Simulation summary

compound	symmetry	theory	calculated energy gap [eV]
Li2SrBe4O6	P4/ncc	HSE	7.2
HfGeSe4	Cmc21	r2SCAN+rVV10	0.8
W3MoSe2S6	P3m1	HSE	1.1
C16H13NO3S2	P21	HSE	3.4
CaPd3Ti4O12	Im-3	GW (G₀W₀@r2SCAN)	1.8
C2H8Cl6CuNZr	P21/c	HSE	3.7
IrPdSb4	P21/c	HSE	0.0
CsAgS	Cmcm	HSE	3.0